{"formula": "rutile germanium oxide", "case": "zinc-on-germanium substitution (Zn_Ge), charge -1, spin 1/2, about D2h symmetry", "xc": "DD-PBE0 on HSE06 geometries", "net unpaired spin on all germanium atoms combined [electrons]": -0.02, "net unpaired spin on all oxygen atoms combined [electrons]": 0.82, "net unpaired spin on all zinc atoms combined [electrons]": 0.19}
{"formula": "zinc blende Si0.5Ge0.5", "case": "rhenium-on-silicon substitution (Re_Si), an ordered alloy, charge +1, spin 1, about Td symmetry", "xc": "HSE06", "remark": "a mean over unlike nuclei or directions", "net unpaired spin on all germanium atoms combined [electrons]": -0.10, "net unpaired spin on all rhenium atoms combined [electrons]": 1.90, "net unpaired spin on all silicon atoms combined [electrons]": 0.20}